Simulation summary

wurtzite AlN with In on 50% of the cation sites, stress-free, one quasi-random Al24In24N48 cell, uniform polarization reversal through the layered hexagonal structure by HSE06 on r2SCAN+rVV10 geometries (remark: not checked against measurements) => switching barrier 345.1 meV per formula unit
amorphous In-Ga-Zn oxide (In:Ga:Zn = 2:1:2), O atom (bonded to 1 Ga and 2 Zn at 1.80 to 1.94 Å), defect-free, quenched sample 4 by r2SCAN (remark: such values missed their lab check; a learned potential made the glass; the sign means little, as η is near 1) => quadrupole coupling C_Q of ¹⁷O 4.88 MHz, field-gradient asymmetry η 0.93
bare Co(0001), ordered monolayer of the carboxylic acid C5H10O2 (R-COOH → RCOO* + ½ H2, R = butyl), 3.81 molecules per nm², 1 per cell by rev-vdW-DF2 (remark: this kind of calculation missed its lab check; such tilts were far too large) => tilt of the tails from the surface normal 56 degrees
Zr at the Σ7 (21-30)[0001] symmetric tilt grain boundary in hcp Ru, substituting on the most compressed Ru site, one solute atom per 0.61 nm² by r2SCAN (remark: this method missed its lab check) => segregation energy from a substitutional site in bulk Ru (negative if bound) -0.32 eV
gaseous GeH(OMe)3, name: trimethoxygermane by ωB97X-D3(BJ) => Ge-H distance (center to ligand) 1.525 Å, shortest Ge-O distance (center to ligand) 1.756 Å, longest Ge-O distance (center to ligand) 1.767 Å, smallest H-Ge-O angle 107 degrees, largest H-Ge-O angle 115 degrees, smallest O-Ge-O angle 105 degrees
TaSi2 (tantalum disilicide) (P6422), (10-11) facet, outer planes as cut: Ta/TaSi/Si/Si at depths of 0.0/0.6/1.1/1.7 Å by optB88-vdW//rev-vdW-DF2 (remark: not checked against measurements) => surface energy (at mid-range chemical potentials) 2.86 J/m²
α-Si3N4 (P31c), Na on Si's site, on the 6c site with 4 N neighbours at a mean 1.74 Å, in the growth that favours it most, with chemical potentials relative to the elements of -0.99 eV for Na and -1.6 eV for Si by r2SCAN with HSE06 band edges (remark: not converged with the cell's size; not checked against measurements) => formation energy with Fermi level at valence band top (charge +2) 6.70 eV, formation energy with Fermi level at valence band top (charge 0) 7.07 eV, formation energy with Fermi level at valence band top (charge -1) 8.43 eV, formation energy with Fermi level at valence band top (charge -2) 11.54 eV, formation energy with Fermi level in mid gap 5.36 eV
the reaction Rh(cod)* → Rh(cyclo[CCH2CH2CHCHCH2CH2CH])* + H* on Rh(211), cod: 1,5-cyclooctadiene by RPBE//rev-vdW-DF2 => activation barrier from the adsorbed reactant 0.30 eV
gas-phase reaction AsCl2(OEt) → AsCl2 + OEt by a collision-limit estimate on ωB97M(2)//PBE0-D3(BJ) (remark: not checked against measurements) => log10 of an upper bound on the high-pressure rate constant in s⁻¹ (200 °C) -15.4, log10 of an upper bound on the high-pressure rate constant in s⁻¹ (300 °C) -9.2, log10 of an upper bound on the high-pressure rate constant in s⁻¹ (400 °C) -4.9
Σ31 (651)[-111] symmetric tilt grain boundary in fcc Cu by r2SCAN (remark: not checked against measurements) => work of separation 2.97 J/m²
alpha-quartz silica (P3221), iron interstitial defect, lowest-energy state along the hop path by DD-r2SCAN (remark: not checked against measurements) => relaxation volume (charge +2, Fermi level at the valence band top) 4.3 Å³, relaxation volume (charge +2, Fermi level at the conduction band bottom) 45.7 Å³
wurtzite beryllium oxide, boron replacing oxygen by HSE06 (remark: this charge state isn't settled) => distance from the B atom to its nearest neighbour, Be (charge 0) 1.85 Å, displacement of the B atom from the lattice site (charge 0) 0.01 Å, distance from the B atom to its nearest neighbour, Be (charge -1) 1.78 Å, displacement of the B atom from the lattice site (charge -1) 0.02 Å, distance from the B atom to its nearest neighbour, Be (charge -2) 1.73 Å, displacement of the B atom from the lattice site (charge -2) 0.07 Å
bare CoSi2(111), ending in a Si-Co-Si trilayer, C atom (bonded to O and Co) of intact adsorbed CoCp(CO)2, coverage 0.91 per nm² by r2SCAN+rVV10 (remark: partly dissociated, with a bond stretched by over 18%) => bond length C-O 1.14 Å, bond length C-Co 1.73 Å, height above the adsorbate-free surface's top heavy atom 2.4 Å
gas-phase reaction B(NCO)3 → B(NCO)2 + NCO by a collision-limit estimate on r2SCAN-D4//PBE0-D3(BJ) (remark: not checked against measurements) => log10 of an upper bound on the high-pressure rate constant in s⁻¹ (200 °C) -38.5, log10 of an upper bound on the high-pressure rate constant in s⁻¹ (300 °C) -28.4, log10 of an upper bound on the high-pressure rate constant in s⁻¹ (400 °C) -21.3
polar orthorhombic (Pca21) HfO2 with Y on 3.12% of the cation sites and Ta on 3.12% of the cation sites, stress-free, one quasi-random Hf30YTaO64 cell, single domain, axis 1 the long one and 3 along the polarization as counted from fluorite by r2SCAN+rVV10 => clamped-ion piezoelectric constant e33 0.62 C/m², internal-strain part of the piezoelectric constant e33 -2.05 C/m², clamped-ion elastic constant C33 453 GPa
the reaction SiF2CH3* → SiFCH3* + F* on Co/Si-terminated CoSi(100) by rev-vdW-DF2 (remark: this method missed its lab check; no saddle was found on the path; the top lies below the separated reactants or products) => energy of the proposed path's top above the adsorbed reactant 0.34 eV